Computed values

* antiperovskite Cr3PtN: HISS cell volume per atom 11 Å^3/atom
* Al4P3N (R3m, No. 160): rev-vdW-DF2 cell volume per atom 18 Å^3/atom
* Ca2Rh3Zn (R-3m, No. 166): r2SCAN+SOC cell volume per atom 18 Å^3/atom
* InGaPAs (P3m1): HSE06 cell volume per atom 24 Å^3/atom